Computed values

A primary In recoil in ordered In0.5Ga0.5As (ZB with CuAu ordering, 4 As nearest neighbours, 144-atom cell, 0 K, PKA direction [1 0.68 -0.52], 62° off the nearest-neighbour bond, straight-line miss distance 1.3 Å at the As atom 4.7 Å ahead) was studied in r2SCAN molecular dynamics, where its max. PKA displacement (E_PKA = 6.91 eV) equals 2.78 Å, its max. PKA displacement (E_PKA = 8.29 eV) equals 3.13 Å, its max. PKA displacement (E_PKA = 9.95 eV) equals 3.77 Å, its max. PKA displacement (E_PKA = 10.9 eV) equals 5.25 Å and its max. PKA displacement (E_PKA = 11.9 eV) equals 5.30 Å. A primary P recoil in InP (F-43m) (PKA bonded to 4 In, 144-atom supercell, 0 K, recoil along [-0.08 -1 -0.75], 33° from the direction to a bonded neighbor, impact parameter 0.7 Å relative to the P atom 4.1 Å ahead) was studied in r2SCAN molecular dynamics, where its max. PKA displacement (E_PKA = 17.2 eV) equals 6.37 Å. Within r2SCAN molecular dynamics, a primary Al recoil in Al2O3 (α-Al2O3 structure type, 6 coordinating O atoms, supercell of 190 atoms at 0 K, momentum imparted along [0.22 -0.47 0.25 1], 41° from the vector to a coordinating atom, Al atom 2.6 Å ahead lying 0.7 Å off the recoil line) is found to have a max. PKA displacement (E_PKA = 29.7 eV) of 1.44 Å, a max. PKA displacement (E_PKA = 35.7 eV) of 1.63 Å, a max. PKA displacement (E_PKA = 39.1 eV) of 1.82 Å and a max. PKA displacement (E_PKA = 42.8 eV) of 1.94 Å. Within r2SCAN molecular dynamics, a recoiling S atom in WS2 (2H polytype, bonded to 3 W, 150-atom cell at 0 K, at r2SCAN+rVV10's lattice, kicked along [-0.18 -0.82 1 0.12], 50° from pointing at a bonded neighbour, on a line that passes 0.8 Å from the W atom 3.9 Å ahead) is found to have a max. PKA displacement (E_PKA = 6.91 eV) of 1.31 Å, a max. PKA displacement (E_PKA = 9.95 eV) of 1.63 Å, a max. PKA displacement (E_PKA = 10.9 eV) of 1.93 Å and a max. PKA displacement (E_PKA = 11.9 eV) of 2.23 Å. A primary Si recoil in Si2N2O (sinoite structure, c < b < a, PKA bonded to 3 N and 1 O, 200-atom cell, 0 K, launched about 3° off one of its bond axes, towards that neighbour, 3° from the nearest bond direction, 97° from c, impact parameter 0.1 Å to the O atom 1.6 Å ahead) was studied in r2SCAN molecular dynamics, where its max. PKA displacement (E_PKA = 32.6 eV) equals 1.00 Å and its max. PKA displacement (E_PKA = 35.7 eV) equals 1.07 Å. Within r2SCAN molecular dynamics, a primary B recoil in BN (F-43m) (PKA bonded to 4 N, 184-atom supercell, 0 K, recoil along [-1 1 0.2], 43° from the direction to a bonded neighbor, impact parameter 0.3 Å relative to the B atom 2.5 Å ahead) is found to have a max. PKA displacement (E_PKA = 74 eV) of 3.81 Å, a max. PKA displacement (E_PKA = 88.7 eV) of 3.89 Å, a max. PKA displacement (E_PKA = 106 eV) of 3.99 Å, a max. PKA displacement (E_PKA = 117 eV) of 5.39 Å and a max. PKA displacement (E_PKA = 128 eV) of 5.11 Å. Within r2SCAN molecular dynamics, a primary Al recoil in AlSb (F-43m) ([-1 -0.72 0.65] recoil in a 144-atom cell at 0 K, 4-fold Sb coordination, launched 11° from the vector to a bonded neighbour, initial line of flight passing 0.5 Å from the Sb atom 2.6 Å ahead) is found to have a max. PKA displacement (E_PKA = 6.91 eV) of 1.50 Å, a max. PKA displacement (E_PKA = 8.29 eV) of 1.66 Å, a max. PKA displacement (E_PKA = 9.95 eV) of 1.77 Å, a max. PKA displacement (E_PKA = 11.9 eV) of 2.18 Å, a max. PKA displacement (E_PKA = 14.3 eV) of 2.93 Å and a max. PKA displacement (E_PKA = 17.2 eV) of 3.76 Å. A primary O recoil in HfO2 (baddeleyite-type P2_1/c (a < b < c, β = 99°), 4-fold coordinated by Hf, 192 atoms, T = 0 K, PKA direction ~3° from a bond line, directed away from the bonded atom, 43° from the direction toward a bonded neighbour, 129° from c, passing 0.9 Å from the O atom 3.7 Å ahead) was studied in r2SCAN molecular dynamics, where its max. PKA displacement (E_PKA = 11.9 eV) equals 1.80 Å, its max. PKA displacement (E_PKA = 14.3 eV) equals 2.14 Å, its max. PKA displacement (E_PKA = 17.2 eV) equals 2.79 Å, its max. PKA displacement (E_PKA = 20.6 eV) equals 3.74 Å, its max. PKA displacement (E_PKA = 24.8 eV) equals 4.97 Å and its max. PKA displacement (E_PKA = 29.7 eV) equals 5.20 Å.